When the (011) facet of OSSi (P2_12_12_1, No. 19) is calculated with r2SCAN+D4, the surface energy per unit area is 1.17 J/m2.